DFT results

* Ba2MgF6 (I4/mmm), (100) surface, 6.0 Å film: WC ionization energy 7.41 eV
* Na3Cu2SbO6 (#12), Ga incorporated on the Cu sublattice, 1 in 6: r²SCAN (remark: not the ground state) net spin moment of the cell 4 μB, largest spin moment on one atom 0.591 μB
* Ti3GaC (Cmmm), neutral Ga interstitial, 30-atom cell, from the pure elements: SevenNet-0 (machine-learned potential) formation energy 0.87 eV
* IrGa2 (P-62m), In substituting for Ga (12-fold site), 1 in 18: BEEF-vdW (remark: doubtful: it includes the strain energy of another functional's geometry) substitution energy 0.92 eV
* SnGe2SSe5 (#8): r²SCAN+D3(BJ) formation energy -0.27 eV per atom
* WCrB(100) (#71), 9.1 Å film: TASK work function 4.06 eV
* Co5Cu2(11-20) (#166), 6.2 Å film: r²SCAN surface energy 2.35 J/m²
* NaAuSe2(010) (#14), 12.5 Å film: HISS electron affinity 4.73 eV